Calculated properties

| crystal | space group | case | method | result |
|---|---|---|---|---|
| MgZnSe2 | R3m | -1.2% biaxial strain in the (0001) plane | DFT (PBEsol) | strain energy Es 2.608 meV atom⁻¹; ⟨σ∥⟩ (tension positive) -1.256 GPa |
| AgZr3 | I4/mmm | - | HISS | calculated band-gap energy 0.00 eV |